Calculations on Ge₅Si₂ (R3m) (at 1.5 GPa) with r2SCAN yield a lattice parameter a of 3.936 Å, a lattice parameter c of 67.45 Å, a density ρ of 4.616 g/cm3, a mean distance to the closest neighbouring atom of 2.398 Å, a shortest Ge–neighbor distance in the first coordination shell of 2.382 Å and a longest center-to-vertex distance in the Ge coordination polyhedron of 2.443 Å.